Simulation summary

Task: estimate the HISS result for the Ti$_{2}$Pd$_{2}$In(100) surface in P4/mbm (11.0 Å film).
Answer: E$_{vac}$ − E$_{F}$ 3.8 eV

Task: estimate the HSE06 result for ZnCd2Hg4STe6 in Cm.
Answer: calculated VBM–CBM gap 0.6 eV